Simulation summary

strontium yttrium oxide (Pnma) by strained cells' stresses (r²SCAN) => longitudinal modulus, as AMSET was given it 213 GPa
TiGe2O6 (C2/c) by strained cells' stresses (r²SCAN) => longitudinal modulus, as AMSET was given it 168 GPa
MgHfN2 (magnesium hafnium nitride) (I41/amd) by strained cells' stresses (r²SCAN) => longitudinal modulus, as AMSET was given it 417 GPa
orthorhombic MgGeN2 (Pna21) by strained cells' stresses (r²SCAN) => longitudinal modulus, as AMSET was given it 285 GPa
AgGaGe2Se6 (Cc) by strained cells' stresses (r²SCAN) => longitudinal modulus, as AMSET was given it 40 GPa
TiGeO3 (R-3) by strained cells' stresses (r²SCAN+rVV10) => longitudinal modulus, as AMSET was given it 88 GPa
Ga2AlTe3 (gallium aluminum telluride) (C2/m) by strained cells' stresses (r²SCAN+rVV10) => longitudinal modulus, as AMSET was given it 41 GPa
BeGeAs2 (I-42d) by strained cells' stresses (r²SCAN) => longitudinal modulus, as AMSET was given it 152 GPa